Simulation summary

few-layer WS2 (N = 6) with AbA BcB CaC BcB CaC AbA stacking, stacking order: bottom → top, anions: uppercase
functional: optB86b-vdW
remark: not checked against measurements
mean electrostatic potential at the atomic positions in layer 2 referenced to that in layer 1 (bottom layer counted first): -49.6 mV
mean electrostatic potential at the atomic positions in layer 3 referenced to that in layer 2 (bottom layer counted first): -56.7 mV
mean electrostatic potential at the atomic positions in layer 4 referenced to that in layer 3 (bottom layer counted first): 56.5 mV
mean electrostatic potential at the atomic positions in layer 5 referenced to that in layer 4 (bottom layer counted first): -57.4 mV
mean electrostatic potential at the atomic positions in layer 6 referenced to that in layer 5 (bottom layer counted first): -64.3 mV

5-layer stack of MoSe2 in AbA BcB AbA BcB CaC stacking, stacking order: bottom → top, anions: uppercase
functional: optB86b-vdW
remark: not checked against measurements
mean electrostatic potential at the atomic positions in layer 2 referenced to that in layer 1 (bottom layer counted first): -39.4 mV
mean electrostatic potential at the atomic positions in layer 3 referenced to that in layer 2 (bottom layer counted first): 47.6 mV
mean electrostatic potential at the atomic positions in layer 4 referenced to that in layer 3 (bottom layer counted first): -50.5 mV
mean electrostatic potential at the atomic positions in layer 5 referenced to that in layer 4 (bottom layer counted first): -60.1 mV